Computed values

## monoclinic SnZrPb<sub>2</sub>O<sub>6</sub> (Cm), (001)-plane biaxial strain: +2.4%
HSE06@PBE results
remark: doubtful: the step to a band edge, which was taken from another method's bands, may not hold here
calculated band gap: 3.66 eV